We ran one-shot HSE06 on r2SCAN+rVV10 orbitals and geometries on a Pca2_1 Hf0.5Zr0.5O2 (100) slab in vacuum (6 cation layers) (polar axis [001], Hf planes alternating with Zr planes, O → 2 F substitution at a coverage of 1 per 26 Å² on each surface) (remark: this method missed its lab check; the k-mesh can miss a band edge) and found that its ionisation energy (from the bulk band edge, polarization's positive face) is 8.87 eV and its ionisation energy (from the bulk band edge, polarization's negative face) is 9.07 eV.
When a free-standing (210) film of 8 cation layers cut from antipolar orthorhombic (Pbca) ZrO2 (indexed on a 10.1 × 5.3 × 5.1 Å cell, bare) is calculated with r2SCAN+rVV10 (remark: not checked against measurements; the k-mesh can miss a band edge), the ionisation energy (mean of both faces) is 5.90 eV, the electron affinity (mean of both faces) is 1.92 eV and the calculated band gap (counting any surface states) is 3.98 eV.
When a free-standing (110) film of 7 cation layers cut from zinc blende (F-43m) GaN (indexed with a = 4.5 Å, b = 4.5 Å, c = 4.5 Å, no adsorbates) is calculated with HSE06 on r2SCAN+rVV10 geometries (remark: this method missed its lab check; the k-mesh can miss a band edge), the ionisation energy (from the bulk band edge, mean of both faces) is 6.58 eV.
When an isolated slab with 5 metal-atom layers built from bulk antipolar Pbca HfO2 in the (010) orientation (indexed with a = 10.0 Å, b = 5.2 Å, c = 5.0 Å, no adsorbates) is calculated with r2SCAN+rVV10 (remark: not checked against measurements; the k-mesh can miss a band edge), the ionisation energy (mean of both faces) is 8.32 eV, the electron affinity (mean of both faces) is 4.30 eV and the calculated band gap (counting any surface states) is 4.02 eV.
When a free-standing (210) film of 5 cation layers cut from brookite (Pbca) TiO2 (indexed on a 9.2 × 5.4 × 5.1 Å cell, bare) is calculated with one-shot HSE06 on r2SCAN+rVV10 orbitals and geometries (remark: this method missed its lab check; the k-mesh can miss a band edge), the ionisation energy (from the bulk band edge, mean of both faces) is 8.23 eV.
We ran one-shot HSE06 on r2SCAN+rVV10 orbitals and geometries on a freestanding AlN thin film with (11-20) orientation and 5 cation layers derived from the wurtzite structure (P63mc) (clean slab) (remark: not checked against measurements; the k-mesh can miss a band edge) and found that its ionisation energy (mean of both faces) is 6.45 eV, its electron affinity (mean of both faces) is 2.48 eV and its calculated band gap (counting any surface states) is 3.96 eV.
When a free-standing (001) film of 8 cation layers cut from rutile (P42/mnm) SnO2 (bare) is calculated with one-shot HSE06 on r2SCAN+rVV10 orbitals and geometries (remark: not checked against measurements; the k-mesh can miss a band edge), the ionisation energy (mean of both faces) is 7.60 eV.
We ran one-shot HSE06 on r2SCAN+rVV10 orbitals and geometries on a (110) slab in vacuum with 10 cation layers cleaved from bulk rock-salt MgO (space group Fm-3m) (ε_xx = ε_yy = +2%, clean slab) (remark: not checked against measurements; the k-mesh can miss a band edge) and found that its ionisation energy (mean of both faces) is 5.81 eV, its electron affinity (mean of both faces) is 2.19 eV and its calculated band gap (counting any surface states) is 3.61 eV.